r²SCAN predicts that ordered Ge0.75Si0.25O2 (space group #5) has a mean electron mass of 0.49 m_e.
PBEsol predicts that ordered ScIn0.5Ga0.5O3 (space group #146) (-2.4% [11-20] uniaxial strain) has a mean electron mass of 0.38 m_e.
PBE+D3(BJ) gives WSSe (space group P-3m1) (-1% uniaxial strain along [11-20]) (remark: doubtful) a mean electron mass of 0.49 m_e.
PBE predicts that ordered Ga1.5In0.5O3 (space group #8) (at 4 GPa) has a mean electron mass of 0.20 m_e.
r²SCAN predicts that ZrGe2SiO8 (space group #12) has a mean electron mass of 0.42 m_e.
PBE predicts that Sc2Mg3N4 (space group #15) has a mean electron mass of 0.36 m_e.
PBE+D3(BJ) gives AlAsS2Se2 (space group #81) (remark: doubtful: the differences between the cells may be largely numerical noise or rounding) a mean electron mass of 0.73 m_e.
PBE gives HfSiO4 (space group #11) (lattice fixed to that of HfTiO4) a mean electron mass of 0.68 m_e.
LDA gives AlBN2 (space group #160) a mean electron mass of 0.41 m_e.
WC gives NbS2Cl2 (space group #12) (-1.2% [001] uniaxial strain) (remark: doubtful) a mean electron mass of 2.35 m_e.
r²SCAN predicts that cristobalite-type BPO4 (space group #82) (uniaxially strained by -1.5% along [110], zero transverse strain) has a mean electron mass of 0.56 m_e.
RPBE gives InYAlN3 (space group P21) a mean electron mass of 0.39 m_e.
PBEsol gives ordered PbHf0.5Ti0.5O3 (space group #99) (remark: doubtful) a mean electron mass of 0.95 m_e.
RPBE predicts that KTlAl2Cl8 (space group Cmmm) has a mean electron mass of 0.69 m_e.
PBEsol predicts that rhombohedral double perovskite TaBiBa2O6 has a mean electron mass of 0.48 m_e.
rev-vdW-DF2 gives Ge7Si5 (space group #8) (remark: doubtful) a mean electron mass of 0.27 m_e.